Calculated properties

tantalum diboride (P6/mmm), V_B–Cl complex, Cl adjacent to 1 B, relative to the vacancy-free host and Cl2 gas, pure B as reservoir for the removed B
functional: RPBE on rescaled r2SCAN geometries
remark: not checked against measurements; the real crystal is probably full of vacancies, unlike this ideal one
energy of solution ΔE_sol (ZPE not included): 8.21 eV
solution energy including r2SCAN zero-point energy: 8.24 eV

gas-phase dissociative ionization e⁻ + BCl2(OSiMe3) → BCl2 + OSiMe3⁺ (rearranged) + 2 e⁻
functional: CCSD(T)//ωB97X-D3(BJ)
remark: not checked against measurements
E_th (thermochemical, 0 K): 12.56 eV

amorphous InGaZnO4 (cooled at 3 K/ps), Ga atom (bonded to 4 O at 1.84 to 1.92 Å), defect-free, quenched sample 6
functional: r2SCAN with semicore states
remark: such values missed their lab check; a learned potential made the glass
gallium-71 quadrupolar coupling C_Q: 12.9 MHz

amorphous multicomponent oxide with In, Ga and Zn cations in a mole ratio of 2:1:3, O atom (bonded to 1 In and 3 Ga; to 1 In and 2 Ga without the defect; 3.89 Å from the defect) at an O vacancy (charge 0; the missing O was bonded to 2 In and 1 Zn; nearest metals Zn at 1.3 Å, In at 2.1 Å, In at 2.2 Å, Ga at 2.9 Å and Ga at 3.0 Å)
functional: HSE06 on r2SCAN geometries
remark: such values missed their lab check; a learned potential made the glass
NQCC C_Q for ¹⁷O: 2.88 MHz

zinc-blende GaP (F-43m), vacancy of Ga, net spin 2 μB at charge -1 and 1 μB at charge -2
functional: DFT-r2SCAN
remark: such values missed their lab check
full width at half maximum of the emission band at 0 K for hole capture at charge -2: 0.12 eV

OH-terminated amorphous SiO2 (4.1 OH nm⁻²), surface O atom (bonded to Si, and to Sb of the adsorbate; 0.3 Å below the adsorbate-free surface's top heavy atom; one of 2 alike) beside the adsorbed product of the step O-H* + O-Sb(OEt)2* → (O)2Sb(OEt)* + EtOH (earlier: Sb(OEt)3 binds at O-H and loses OEt as EtOH), θ = 0.69 nm⁻²
functional: PBEsol ΔSCF on r2SCAN+rVV10 geometries
remark: its lab check passed, but had no case like this; one small patch, and a learned potential made the glass; the surface is metastable, as it has a lower form; the product may have lower forms; less sure, as electrons probably drifted into a level that the hole pulls down
O 1s binding energy (referenced to the vacuum level of the adsorbate-free surface, calibrated to one measured line): 537.19 eV
E_B(O 1s) − E_B(substrate O 1s): -0.98 eV

wurtzite gallium(III) nitride, substitutional calcium impurity at the gallium site, charge 0, spin 1/2, about Cs symmetry, nucleus: Ga with 4 N at 1.92 to 1.98 Å, 1.98 Å from the atom with the most spin
functional: r2SCAN on HSE06 geometries
remark: the isotropic part lacks core polarization; in a test radical the isotropic part was over 25% off the all-electron value
isotropic hyperfine parameter a(⁶⁹Ga): -84.0 MHz
dipolar hyperfine coupling T(⁶⁹Ga) (A∥ = A_iso + 2T): -2.18 MHz

MgAl2O4 spinel (Fd-3m), S on O's site
functional: r2SCAN with HSE06 band edges
remark: such peaks were too low in GaN
luminescence band maximum for radiative capture of an electron by the defect with charge +1: 4.20 eV

reaction MoCp(CO)2(NO)* → MoCp(CO)(NO)* + CO* on Mo(110) precovered with 6.8 O per nm², in-plane cell area 1.75 nm²
functional: harmonic transition-state theory on RPBE//rev-vdW-DF2
remark: an adsorbed state may be short-lived; the barrier may be too high, as the path starts above the reactants' lowest state; may be too fast, as any rise to the separated fragments isn't counted
log10(k_f/s⁻¹) at 200 °C: 2.4
log10(k_f/s⁻¹) at 300 °C: 4.3
log10(k_f/s⁻¹) at 400 °C: 5.7

MgZnO2(Pmc21):Mo_Mg 6.25%, 1.3×10²¹ cm⁻³, ordered alloy, periodic array of neutral dopants, at the undoped r2SCAN lattice, site symmetry 1, no spin-orbit coupling
functional: LAK on r2SCAN geometries
remark: not checked against measurements; another form is close in energy, and other methods may prefer it
calculated average energy of the lowest in-gap majority-spin Mo d state, referenced to the valence band maximum: 1.67 eV
calculated bottom of the lowest majority-spin Mo d level in the gap (above the valence band edge): 1.57 eV
calculated upper edge of the lowest majority-spin Mo d impurity band in the gap above the valence band edge: 1.78 eV
filling of the lowest spin-majority Mo d state in the bandgap: 100 %
share on Mo of the lowest majority-spin Mo d level in the gap: 75 %

one N2 molecule on free-standing pristine monolayer InSe, in its physisorption well
functional: r2SCAN+rVV10
total m_spin: 0.00 Bohr magnetons

polar orthorhombic (Pca21) ZrO2 with Se on 3.12% of the anion sites, stress-free, Zr32O62Se2 cell, single domain, axis 1 the long one and 3 along the polarization as counted from fluorite
functional: DFT (LDA)
remark: not checked against measurements
e33: -2.20 C/m²
e31: -0.85 C/m²
e32: -2.42 C/m²
e15: -0.19 C/m²
e24: 0.61 C/m²

initially bare Ir(100), after adsorbing 3.4 I per nm², 1.18 nm² cell
functional: RPBE//r2SCAN+rVV10
remark: r2SCAN+rVV10 missed its lab check on level shifts
work function Φ: 3.83 eV
work function change relative to the unmodified surface: -1.57 eV

cobalt (P63/mmc), [0001]-oriented step edge on the (10-10) face, monolayer-high step on the unreconstructed (4-1-30) vicinal surface, 8.6 Å wide terraces with closely spaced top two planes, edge termination second lowest in PBEsol energy, with 5-fold coordinated Co as its least coordinated atom
functional: DFT-PBEsol
remark: the same calculation in r2SCAN+rVV10 missed its lab check
step formation energy E_step per unit cell along the step: 1111 meV
E_step per unit length: 280.6 meV/Å

BaTiO3-based perovskite alloy with 2 La on the Ba sublattice and 2 Ga on the Ti sublattice per 8 formula units, one special quasirandom structure, relaxed to σ = 0, space group Cm, pseudocubic a ≤ b ≤ c, single-domain, T = 0 K, constant strain
functional: DFT (LDA)
remark: the same calculation in r2SCAN+rVV10 missed its lab check; the cell is polar, so this may be a frozen ferroelectric's response
smallest principal static dielectric constant ε_s,min: 88.0
middle eigenvalue of the static dielectric tensor: 103
static dielectric constant κ along the highest-permittivity principal axis: 391

the reaction RuF5* + AlCl2* → RuF4* + AlCl2F* on Al/Ru-terminated RuAl(110)
functional: r2SCAN+rVV10//rev-vdW-DF2
remark: the same calculation in rev-vdW-DF2 missed its lab check; the slab's lower magnetic state isn't used
E_TS − E_IS, with the reactants adsorbed separately as the initial state: 0.30 eV